DFT results

Task: estimate the HSE06@PBE result for the (110) surface of ZB InP (t_film = 10.4 Å).
Answer: computed smallest direct gap 1.791 eV
Measurements on bulk InP (cubic (-43m), F-43m) find a band gap of 1.35 eV.

Task: estimate the DFT (LDA) result for a nanosheet of BN in P-6m2 (1L).
Answer: mean electron effective mass 0.92 m_e

Q: What does DFT (PBE) give for the (100) surface of NiCo2Si6 in I4/mmm (t_film = 3.8 Å)?
A: The mean distance to the nearest neighbour is 2.297 Å, the distance between the film's outermost nuclei is 2.100 Å and the shortest distance between two atoms is 2.278 Å.

Q: What does LDA (VWN) give for Janus PtSSe in P3m1 (remark: doubtful)?
A: The density of states within about 0.2 eV of the Fermi level is 0.172 states/eV per atom.